Simulation summary

Crystal, Space group, Case, Method, Result
NaAgGaAlO4, P21, -, r2SCAN+rVV10, calculated density 4.74 g cm⁻³; decomposition energy ΔEd (compound minus competing phases) 63 meV/atom; energy of cohesion 4.91 eV per atom
Al4Rh2O9, P-3c1, temperature: 300, Boltzmann equation in the hybrid HSE06, "average κL at 300 K (HSE06, BTE) 26.40 W/(m K); lattice thermal conductivity along the least conductive direction at 300 K (BTE, HSE06) 25.50 W/(m K); HSE06 Boltzmann-transport lattice thermal conductivity anisotropy (highest/lowest direction) at 300 K 1.05; mean frequency-normalised phonon linewidth at 300 K from HSE06 Boltzmann transport 0.66 %; relative coherence contribution to the lattice thermal conductivity at 300 K (BTE, HSE06) 1.97 %"